According to r2SCAN-D4//PBE0-D3(BJ), the gas-phase reaction TeMe(tBu) → TeMe + tBu (remark: spin-orbit coupling is treated only roughly) has a BDE at 298 K of 170.2 kJ mol⁻¹. According to ωB97M-V//PBE0-D3(BJ), the gas-phase reaction V(iBu)Cl3 → VCl3 + iBu (remark: unsure, as CCSD(T) disagrees) has a BDE at 298 K of 164.4 kJ mol⁻¹, a Δ_rG (298 K, 1 bar) of 105 kJ mol⁻¹, a Δ_rG (500 K, 1 bar) of 64 kJ mol⁻¹ and a Δ_rG (700 K, 1 bar) of 23 kJ mol⁻¹. According to CCSD(T)//PBE0-D3(BJ), the gas-phase reaction ZrCl3(OEt) → ZrCl3 + OEt (remark: not checked against measurements) has a BDE at 298 K of 495.2 kJ mol⁻¹. At the PBE0-D3(BJ) level, the gas-phase reaction InEt3 → InEt2 + Et (remark: not checked against measurements) shows a BDE at 298 K of 226.5 kJ mol⁻¹ and a reaction entropy change at 298 K, 1 bar of 189 J/(mol K). According to ωB97M(2)//PBE0-D3(BJ), the gas-phase reaction PH2(tBu) → PH2 + tBu has a BDE at 298 K of 284.2 kJ mol⁻¹. At the PBE0-D3(BJ) level, the gas-phase reaction TeH(iPr) → TeH + iPr (remark: spin-orbit coupling is treated only roughly) shows a BDE at 298 K of 197.3 kJ mol⁻¹ and a reaction entropy change at 298 K, 1 bar of 156 J/(mol K). At the PBE0-D3(BJ) level, the gas-phase reaction WCp2H2 → WCp2H + H (remark: not checked against measurements) shows a BDE at 298 K of 299.1 kJ mol⁻¹ and a reaction entropy change at 298 K, 1 bar of 126 J/(mol K). According to r2SCAN-D4//PBE0-D3(BJ), the gas-phase reaction TeF2 → TeF + F (remark: spin-orbit coupling is treated only roughly) has a BDE at 298 K of 359.5 kJ mol⁻¹. According to PBE0-D3(BJ), the gas-phase reaction Si(NH2)(OMe)3 → Si(OMe)3 + NH2 (remark: not checked against measurements) has a BDE at 298 K of 463.7 kJ mol⁻¹ and a reaction entropy change at 298 K, 1 bar of 163 J/(mol K). According to CCSD(T)//PBE0-D3(BJ), the gas-phase reaction AlMe2F → AlMeF + Me (remark: not checked against measurements) has a BDE at 298 K of 347.1 kJ mol⁻¹. According to r2SCAN-D4//PBE0-D3(BJ), the gas-phase reaction Ga(NMe2) → Ga + NMe2 (remark: not checked against measurements) has a BDE at 298 K of 290.0 kJ mol⁻¹. According to r2SCAN-D4//PBE0-D3(BJ), the gas-phase reaction TiPh(NMe2)3 → Ti(NMe2)3 + Ph (remark: not checked against measurements) has a BDE at 298 K of 309.6 kJ mol⁻¹. At the r2SCAN-D4//PBE0-D3(BJ) level, the gas-phase reaction Te(SiMe3)2 → Te(SiMe3) + SiMe3 (remark: spin-orbit coupling is treated only roughly) shows a BDE at 298 K of 271.1 kJ mol⁻¹. According to ωB97M-V//PBE0-D3(BJ), the gas-phase reaction InBr3(thf) → InBr3 + THF (thf: tetrahydrofuran) (remark: this method missed its lab check) has a BDE at 298 K of 105.3 kJ mol⁻¹, a Δ_rG (298 K, 1 bar) of 58 kJ mol⁻¹, a Δ_rG (500 K, 1 bar) of 24 kJ mol⁻¹ and a Δ_rG (700 K, 1 bar) of -10 kJ mol⁻¹. According to r2SCAN-D4//PBE0-D3(BJ), the gas-phase reaction TiCl3(NHiPr) → TiCl3 + NHiPr (remark: not checked against measurements) has a BDE at 298 K of 333.3 kJ mol⁻¹. According to CCSD(T)//PBE0-D3(BJ), the gas-phase reaction ZnH(iPr) → ZnH + iPr (remark: the same calculation in ωB97M-V missed its lab check) has a BDE at 298 K of 281.1 kJ mol⁻¹.